Calculated properties

monoclinic ZrO2 (space group P21/c), (001) surface, 5.2 Å film | HSE06@PBE | ionization potential: 8.3 eV
GeSc₂SeTe₃ (010) (space group Imm2, no. 44), thickness t = 11.6 Å | PBEsol | ionization potential: 4.6 eV
HgZnSSe (112̄0) (space group R3m, no. 160), thickness t = 4.1 Å | LDA | ionization potential: 5.8 eV
lead bismuth telluride (Pb₂Bi₂Te₅) (space group Cm, no. 8), (010) facet, thickness t = 9.5 Å | PBEsol | ionization potential: 4.8 eV
tetragonal GeO₂ (100), thickness t = 11.2 Å | PBE | ionization potential: 8.3 eV
CuPt-ordered InGaSb₂ (112̄0) (space group R3m, no. 160), thickness t = 4.5 Å | LDA | ionization potential: 5.0 eV
indium gallium selenide (InGaSe₂) (space group P6₃mc, no. 186), sheet, 4-layer | r²SCAN+rVV10 (remark: doubtful) | ionization potential: 5.2 eV
α-cristobalite SiO₂ (100) (space group P4₃2₁2, no. 96), thickness t = 10.1 Å | PBEsol | ionization potential: 6.9 eV [observed: SiO2 (amorphous): ionisation energy = 9.4 eV]